Calculated properties

At the r²SCAN level, La2GaSi (Amm2) shows a Drude plasma frequency of 2.66 eV, a vF,rms of 3.90 ×10⁵ m/s, a ρλ of 29.8 ×10⁻¹⁶ Ω m², a lowest free-carrier plasma energy of 1.77 eV, a ħω_p (max) of 3.65 eV and a product of bulk resistivity and mean free path (ρ0λ) along the optimal axis of 16.6 ×10⁻¹⁶ Ω m².
According to r²SCAN, tetragonal MnCuS₂ (No. 115) has a Drude plasma frequency of 3.54 eV, a vF,rms of 4.65 ×10⁵ m/s, a ρλ of 20.0 ×10⁻¹⁶ Ω m², a lowest free-carrier plasma energy of 3.12 eV, a ħω_p (max) of 3.73 eV and a product of bulk resistivity and mean free path (ρ0λ) along the optimal axis of 17.9 ×10⁻¹⁶ Ω m².
At the r²SCAN level, monoclinic Pt₂Ni (No. 14) shows a Drude plasma frequency of 4.74 eV, a vF,rms of 3.82 ×10⁵ m/s, a ρλ of 10.2 ×10⁻¹⁶ Ω m², a lowest free-carrier plasma energy of 4.30 eV, a ħω_p (max) of 5.04 eV and a product of bulk resistivity and mean free path (ρ0λ) along the optimal axis of 9.08 ×10⁻¹⁶ Ω m².
According to r2SCAN+rVV10, tetragonal Al₄La₅Br₄ (No. 140) has a Drude plasma frequency of 1.69 eV, a vF,rms of 2.42 ×10⁵ m/s, a ρλ of 48.3 ×10⁻¹⁶ Ω m², a lowest free-carrier plasma energy of 1.45 eV, a ħω_p (max) of 1.80 eV and a product of bulk resistivity and mean free path (ρ0λ) along the optimal axis of 46.4 ×10⁻¹⁶ Ω m².